Calculated properties

Formula, Case, Method, Remark, ¹⁷⁷Hf Fermi contact hyperfine interaction [MHz], ¹⁷⁷Hf dipolar HFC A_dip (A∥ = A_iso + 2A_dip) [MHz]
monoclinic HfO2, "fluorine at the oxygen position neighboring scandium at the hafnium position, charge -1, spin 1/2, on the O site with 3 Hf at a mean 2.08 Å, about C1 symmetry, nucleus: Hf with 7 O at 2.04 to 2.26 Å, 5.67 Å from the atom with the most spin", PBEsol on HSE06 geometries, "hardly checked against measurements for such a metal; the orbital term is left out, and may be large; the isotropic part lacks core polarization", 18.3, -0.54